Computed values

cyclo[CH(SiI)CHCHCHCH]* -> cyclo[CH(Si)CHCHCHCH]* + I* on Si-terminated NiSi2(111) by RPBE//rev-vdW-DF2 -> activation energy (Ea) relative to the adsorbed reactant state 0.17 eV
reaction Cu(P(CH3)3)(acac)* → Cu(P(CH3)3)* + acac* on Cu(111), acac: acetylacetonate by r2SCAN+rVV10//rev-vdW-DF2 (remark: the same calculation in rev-vdW-DF2 missed its lab check) -> activation energy (Ea) relative to the adsorbed reactant state 0.33 eV, transition-state energy referenced to the vapour-phase reactant -2.01 eV
elementary step CH3CNHCH* + * → CH3CNHC* + H* on Ru(10-15) by optB88-vdW//rev-vdW-DF2 (remark: the same calculation in rev-vdW-DF2 missed its lab check) -> activation energy (Ea) relative to the adsorbed reactant state 0.50 eV
dissociation of adsorbed HCOOH into adsorbed COOH and H on Cl-precovered Mo(110) (5.3 Cl atoms per nm²), 1.12 nm² cell by rev-vdW-DF2 (remark: this method missed its lab check on clean surfaces' barriers; the layer rearranges into a higher form than its reference, and a lower one may exist; the barrier may be too high, as the path starts above the reactants' lowest state) -> activation energy (Ea) relative to the adsorbed reactant state 0.33 eV